DFT results

DD-PBE0 on HSE06 geometries gives a pair made of Ga on the Hf site and Y on the Hf site (Ga$_{Hf}$–Y$_{Hf}$) in ordered Hf$_{0.5}$Zr$_{0.5}$O$_2$ (Pc) (polar orthorhombic phase, Hf and Zr in alternate (001) planes, charge -1, spin 1/2, about C1 symmetry, nucleus: Zr with 7 O at 2.02 to 2.27 Å, 2.27 Å from the atom with the most spin) (remark: a lower, rearranged state exists) a ⁹¹Zr quadrupole coupling constant C$_Q$ of -34.7 MHz and a net spin within the atom's Voronoi cell of -0.008 electrons.
HSE06 hybrid DFT predicts that a pair made of La on the Zr site and Nb on the Zr site (La$_{Zr}$–Nb$_{Zr}$) in monoclinic zirconium(IV) oxide (P2$_1$/c) (charge +1, spin 1/2, about C1 symmetry, nucleus: Zr with 7 O at 2.03 to 2.51 Å, 2.51 Å from the atom with the most spin) (remark: a lower, rearranged state exists) has a ⁹¹Zr quadrupole coupling constant C$_Q$ of 28.3 MHz, a nuclear quadrupole coupling asymmetry η of 0.69, a net spin within the atom's Voronoi cell of -0.016 electrons, an atomic s spin population ρ$_s$ (PAW sphere) of -0.003 electrons, a site-projected net spin of p character (PAW sphere) of -0.001 electrons and a d-projected spin magnetization within the atom's PAW sphere of -0.011 electrons.
r2SCAN on HSE06 geometries gives Al on the Si site (Al$_{Si}$) in zircon-type ZrSiO$_4$ (charge 0, spin 1/2, about Cs symmetry, nucleus: Zr with 8 O at 2.10 to 2.36 Å, 2.36 Å from the atom with the most spin) (remark: a lower, rearranged state exists) a ⁹¹Zr quadrupole coupling constant C$_Q$ of -18.4 MHz and a net spin within the atom's Voronoi cell of -0.010 electrons.
HSE06 hybrid DFT predicts that a pair made of Zr on the Si site and an interstitial Cu atom (Zr$_{Si}$–Cu$_{i}$) in α-quartz silicon(IV) oxide (charge +2, spin 1/2, about C1 symmetry, nucleus: Zr with 4 O at 1.88 to 2.06 Å, part of the defect, 3.0 Å from the atom with the most spin) (remark: not checked against measurements) has a ⁹¹Zr quadrupole coupling constant C$_Q$ of -82.1 MHz and a nuclear quadrupole coupling asymmetry η of 0.42.
r2SCAN on HSE06 geometries gives a pair made of C on the O site and Zr on the Hf site (C$_{O}$–Zr$_{Hf}$) in hafnium(IV) oxide (HfO$_2$) (Pca2$_1$) (charge +1, spin 1/2, on the O site with 4 Hf at a mean 2.18 Å, about C1 symmetry, nucleus: Zr with 7 O at 1.97 to 2.80 Å and 1 C at 2.25 Å, part of the defect, 2.25 Å from the atom with the most spin) (remark: the electron may be partly the host's own) a ⁹¹Zr quadrupole coupling constant C$_Q$ of 50.2 MHz and a net spin within the atom's Voronoi cell of 0.000 electrons.
r2SCAN on HSE06 geometries predicts that Zn on Al's site next to Zr on Al's site in alpha-Al2O3 (R-3c) (charge +1, spin 1/2, about C1 symmetry, nucleus: Zr with 6 O at 1.96 to 2.19 Å, part of the defect, 4.28 Å from the atom with the most spin) has a ⁹¹Zr quadrupole coupling constant C$_Q$ of -32.8 MHz and a net spin within the atom's Voronoi cell of -0.001 electrons.
r2SCAN on HSE06 geometries gives a pair made of Sc on the Al site and Zr on the Al site (Sc$_{Al}$–Zr$_{Al}$) in wurtzite aluminium nitride (P6$_3$mc) (charge -1, spin 1, about Cs symmetry, nucleus: Zr with 5 N at 2.09 to 2.71 Å, part of the defect and with the most spin) (remark: not checked against measurements) a ⁹¹Zr quadrupole coupling constant C$_Q$ of -28.0 MHz.